[r2SCAN-L] GaIn3AlN5 (R3m): atomic volume = 14 Å³ per atom
[DFT-r2SCAN] Cu₂AuIn (P4/mmm, #123): atomic volume = 15 Å³ per atom